First-principles data

## bare (110) face of GaAs with +3.0% strain parallel to the surface, reaction PH3(g) → PH2* + H* (dissociative adsorption; PH2 goes to the Ga atom and H to the As atom) at two bonded surface atoms (bare Ga and bare As), surface cell area 1.44 nm²
r2SCAN+rVV10 results
Bader charge of the reacting As atom at the transition state: -0.61 e
Bader charge of the reacting Ga atom at the transition state: 0.75 e
Bader charge of the reacting P atom at the transition state: 0.82 e
Bader charge of the reacting H atom at the transition state: 0.02 e